Computed values

Formula	Symmetry	System	Theory	Remark	Result
orthorhombic ZrGa2	Cmmm, No. 65	r2SCAN-relaxed structure, a < c < b	LAK + Boltzmann transport with a constant relaxation time	the same calculation in r2SCAN missed its lab check on Hall coefficients for a constant mean free path; a component's sign depends on the scattering that is assumed	ordinary weak-field Hall coefficient at 295 K (negative if electron-like) (field along a) -3.06 ×10⁻¹⁰ m³/C; ordinary weak-field Hall coefficient at 295 K (negative if electron-like) (field along b) 2.79 ×10⁻¹⁰ m³/C; ordinary weak-field Hall coefficient at 295 K (negative if electron-like) (field along c) 3.00 ×10⁻¹⁰ m³/C; ordinary weak-field Hall coefficient at 295 K (negative if electron-like) (averaged over directions) 0.908 ×10⁻¹⁰ m³/C
monoclinic ordered Zr0.5Ti0.5Te2	P2/m, No. 10	r2SCAN-relaxed structure, b < c < a	LAK + Boltzmann transport with a constant relaxation time	the same calculation in r2SCAN missed its lab check on Hall coefficients for a constant mean free path; without dispersion, so weakly bound layers or chains may lie too far apart; so anisotropic that a polycrystal's value can lie far from the mean	ordinary weak-field Hall coefficient at 295 K (negative if electron-like) (averaged over directions) -2.18 ×10⁻¹⁰ m³/C
orthorhombic LuRuB4	Pbam, No. 55	r²SCAN geometry, c < a < b setting	r2SCAN with spin–orbit coupling + Boltzmann transport with a constant mean free path	the same calculation in r2SCAN missed its lab check	ordinary weak-field Hall coefficient at 295 K (negative if electron-like) (field along a) -5.59 ×10⁻¹⁰ m³/C; ordinary weak-field Hall coefficient at 295 K (negative if electron-like) (field along b) -7.05 ×10⁻¹⁰ m³/C; ordinary weak-field Hall coefficient at 295 K (negative if electron-like) (field along c) -5.67 ×10⁻¹⁰ m³/C; ordinary weak-field Hall coefficient at 295 K (negative if electron-like) (averaged over directions) -6.10 ×10⁻¹⁰ m³/C
tetragonal Ca5Si3	I4/mcm, No. 140	structure optimized with r2SCAN	r2SCAN + Boltzmann transport with a constant mean free path	this method missed its lab check; the structure isn't fully relaxed; the mean Hall coefficient's sign depends on the scattering that is assumed; the bands' parts of the mean Hall coefficient nearly cancel, so unequal scattering could change even its sign	ordinary weak-field Hall coefficient at 295 K (negative if electron-like) (field along a) 29.1 ×10⁻¹⁰ m³/C; ordinary weak-field Hall coefficient at 295 K (negative if electron-like) (field along c) -49.7 ×10⁻¹⁰ m³/C; ordinary weak-field Hall coefficient at 295 K (negative if electron-like) (averaged over directions) 2.83 ×10⁻¹⁰ m³/C